{"formula": "InNaSe2", "sg": "No. 166", "xc": "strained cells' levels (r2SCAN, without spin-orbit coupling)", "deformation potential Ξ of the conduction band [eV]": 1.4}
{"formula": "Ni3Hf3Sb4", "sg": "No. 220", "xc": "strained cells' levels (r2SCAN, without spin-orbit coupling)", "deformation potential Ξ of the conduction band [eV]": 0.9}
{"formula": "zinc-blende InP", "sg": "No. 216", "xc": "strained cells' levels (r2SCAN, without spin-orbit coupling)", "deformation potential Ξ of the conduction band [eV]": 6.5}
{"formula": "BaSe2S", "sg": "No. 4", "case": "temperature: 900, bands: hse06, carriers: electrons, doping: 19", "xc": "strained cells' levels (r2SCAN, without spin-orbit coupling)", "deformation potential Ξ of the conduction band [eV]": 0.7}
{"formula": "half-Heusler BiNiSc", "sg": "No. 216", "xc": "strained cells' levels (r2SCAN, without spin-orbit coupling)", "deformation potential Ξ of the conduction band [eV]": 0.7}
{"formula": "AgSbTeO6", "sg": "No. 163", "xc": "strained cells' levels (r2SCAN, without spin-orbit coupling)", "deformation potential Ξ of the conduction band [eV]": 5.5}
{"formula": "ordered In0.75Al0.25Sb", "sg": "No. 121", "xc": "strained cells' levels (r2SCAN, without spin-orbit coupling)", "deformation potential Ξ of the conduction band [eV]": 7.5}
{"formula": "Al2Sr3As4", "sg": "No. 15", "xc": "strained cells' levels (r2SCAN, without spin-orbit coupling)", "deformation potential Ξ of the conduction band [eV]": 2.2}
{"formula": "Zn2MgTe3", "sg": "No. 9", "xc": "strained cells' levels (r2SCAN, without spin-orbit coupling)", "deformation potential Ξ of the conduction band [eV]": 5.9}
{"formula": "Ga2SrAs2", "sg": "No. 10", "xc": "strained cells' levels (r2SCAN, without spin-orbit coupling)", "deformation potential Ξ of the conduction band [eV]": 3.7}
{"formula": "ScInSe2", "sg": "R-3m", "xc": "strained cells' levels (r2SCAN, without spin-orbit coupling)", "deformation potential Ξ of the conduction band [eV]": 1.5}
{"formula": "LaRbS4", "sg": "No. 125", "xc": "strained cells' levels (r2SCAN, without spin-orbit coupling)", "deformation potential Ξ of the conduction band [eV]": 0.9}
{"formula": "wurtzite-stannite MgCu2SiS4", "xc": "strained cells' levels (r2SCAN, without spin-orbit coupling)", "deformation potential Ξ of the conduction band [eV]": 5.5}
{"formula": "Ga2Cd5Se8", "sg": "No. 119", "xc": "strained cells' levels (r2SCAN, without spin-orbit coupling)", "deformation potential Ξ of the conduction band [eV]": 4.2}
{"formula": "ZnNa2SiO4", "sg": "No. 7", "case": "temperature: 600, bands: hse06, carriers: electrons, doping: 19", "xc": "strained cells' levels (r2SCAN, without spin-orbit coupling)", "deformation potential Ξ of the conduction band [eV]": 3.0}
{"formula": "OsSbTe", "sg": "P21/c", "xc": "strained cells' levels (r2SCAN, without spin-orbit coupling)", "deformation potential Ξ of the conduction band [eV]": 3.6}